Simulation summary

[DFT-PBEsol] Ir₂ZnAl, (110)-cut slab, about 13 Å thick, with Cu for the outermost Ir: calculated VBM–CBM gap = 0.0 eV
[DFT (LDA)] ordered InGa₀.₅Al₀.₅Se₃ in C2/c, monoclinic, (001) surface plane, 5.3 Å film: valence band maximum below the vacuum level = 5.5 eV
[BEEF-vdW] Ba₂ZnSeO₆ in Fm-3m, cubic: cell volume per atom = 13 Å^3/atom
[hybrid DFT (HSE06)] In4AlN3P2 in R3m, (11-20) surface, 5.5 Å film: calculated lowest direct bandgap = 1.364 eV
[N12] Ce₄Rh₁₂Si in Im-3m, cubic, neutral missing rhodium atom (12-fold site), 34-atom cell, from the pure elements (remark: doubtful: it includes the strain energy of another functional's geometry): formation enthalpy = 1.7 eV
[DFT-PBEsol] MgSc₅Ir₄ in P4/mmm, tetragonal, (110) surface plane, 8.9 Å film: calculated VBM–CBM gap = 0.0 eV
[PET-OMat-S (machine-learned potential)] HfTaNb4N6 in P-6m2: bulk modulus K = 317 GPa
[r²SCAN+SOC] Sc8S4AsSe7 in C2, far pair (remark: doubtful: it includes the strain energy of another functional's geometry): energy of the pair relative to the two isolated defects = -0.146 eV
[DFT (LDA)] InAl5P6 in C222, neutral P-on-Al antisite (site 2 of 3), 24-atom cell: total spin moment per cell = 0.000 μB, highest spin moment of any atom = 0.000 μB
[DFT-PBEsol] LiBr, (11-20)-cut slab, about 8 Å thick: CBM depth below vacuum = 2.2 eV
[TASK] AgAl6 in R-3m, (11-20) surface, 7.2 Å film: density of states within about 0.2 eV of the Fermi energy = 0.286 states/eV per atom
[r²SCAN+SOC] ordered InP₀.₂As₀.₈ in I4/mmm, tetragonal (remark: doubtful: it includes the strain energy of another functional's geometry): E_f = -0.1 eV atom⁻¹
[DFT-PBEsol] Zn₃Mo₂O₉ in P2₁/m, monoclinic, iron substitutional on molybdenum (site 2 of 2), 1 in 4: total spin moment per cell = 2 μB, highest spin moment of any atom = 1.222 μB
[PBEsol+D3] Ga14PbAl10N25 in P1: highest spin moment of any atom = 0.189 μB
[PBEsol+DMFT] LaRhGeO in P4/nmm: maximum PM-phase persistent d-shell moment = 0.000 μB, max. d-shell μ_inst = 1.188 μB, quasiparticle mass enhancement factor m*/mb = 1.046
[r²SCAN+D3(BJ)] Sr₃Al₂Si₂ in Immm, orthorhombic, tin substitutional on silicon, 5.56% Sn: density of states within about 0.4 eV of the Fermi energy = 0.284 states/eV per atom